| compound | case | method | remark | result |
|---|---|---|---|---|
| α-cristobalite SiO2(101) with 4.9 single silanols per nm² | N atom (in C6H18HfN3OZn; bonded to 2 C, Zn and Hf) of the adsorbed product of the step Zn-O-H* + Hf(NMe2)4 → Zn-O-Hf(NMe2)3* + HNMe2 (earlier: ZnMe2 binds at O-H and loses Me as CH4, then H2O replaces the grafted group's Me with OH, releasing CH4), coverage 0.61 per nm² | PBEsol ΔSCF on r2SCAN+rVV10 geometries | not checked against measurements; the product may have lower forms | N 1s BE shift from N attached to 2 C and one Hf in TDMAHf vapor 1.33 eV |
| beta-Si₃N₄ | P-O pair (P_Si–Oᵢ), charge -1, atom: N with 1 P at 1.69 Å and 2 Si at 1.76 to 1.77 Å, 1.7 Å from the defect | PBEsol ΔSCF on r2SCAN geometries | such values missed their lab check | ΔEB(N 1s) relative to the same site in the perfect lattice 0.04 eV; N 1s core-level binding energy shift relative to the average over N sites in the perfect crystal 0.14 eV |